Calculated properties

We ran r²SCAN+D3(BJ)-ATM on CaBiO3 in No. 146 (15 GPa) (remark: without LO-TO splitting) and found that its ω_max(Γ) is 686 cm^-1.
We ran HSE12s+SOC on YTaAl in No. 129 and found that its calculated electronic band gap is 0.0 eV.
We ran r2SCAN on TiTaCu2 in No. 10 and found that its electronic density of states near the Fermi level (within about 0.2 eV) is 0.703 states/eV per atom and its average vF is 4.199 10⁵ m/s.
When Sr2CaInN in No. 123 is calculated with HSE06 (remark: without LO-TO splitting), the ω_max(Γ) is 274 cm^-1.
When NaCl-type BaO (under biaxial strain of -2.4% in the (001) plane) is calculated with r²SCAN+D4, the calculated lowest direct bandgap is 2.105 eV. When unstrained BaO (NaCl type, Fm-3m) is measured, the smallest direct gap is 3.98 eV (single crystal, 2 K, direct gap at X point).
We ran r²SCAN+rVV10 on Ti2SnPtS8 in No. 156 and found that its minimum optical phonon frequency ω_min at the Γ point (imaginary modes negative) is 19.93 cm^-1.
When WTlOBr4 in No. 12 (+1.6% equibiaxial strain in (100), other strain components zero) is calculated with r²SCAN+rVV10, the average nearest-neighbor distance ⟨dNN⟩ is 2.464 angstrom, the shortest Tl–X distance (X in the first shell) is 3.339 angstrom and the longest Tl–neighbour distance in the first coordination sphere is 3.422 angstrom.
We ran r2SCAN on Hf3RuZn2 in No. 123 and found that its calculated electronic band gap is 0.0 eV.